Calculated properties

According to r2SCAN, AlSnTaO6 in P-31c has a bulk over shear modulus of 1.85, a longitudinal sound speed of 7.23 km/s, a transverse sound speed of 4.05 km/s, a mean sound speed of 4.51 km/s, a Debye temperature of 610 K and a minimum lattice thermal conductivity of 1.8 W/(m K).